Crystal, Theory, Result
oxygen on Co(0001) at +2% strain, "r2SCAN (our DFT code, four layers)", O adsorption energy at 1/4 ML -2.84 eV; O adsorption energy from 1/4 to 1/2 ML -2.08 eV
monolayer Zn/Re(0001) surface with adsorbed oxygen, HSE06 (VASP), O adsorption energy at 1/4 ML -1.89 eV; change in work function at 1/4 ML 0.33 eV
chemisorbed oxygen on two monolayers of Re on Ag(111) at -2% strain, "r2SCAN (our DFT code, four layers)", O adsorption energy at 1/4 ML -3.93 eV
monolayer Co/Ni(111) surface with adsorbed oxygen, "r2SCAN (our DFT code, free layers: 2, k points: 12, layers: 4)", O adsorption energy at 1/4 ML -2.83 eV; change in work function at 1/4 ML 0.41 eV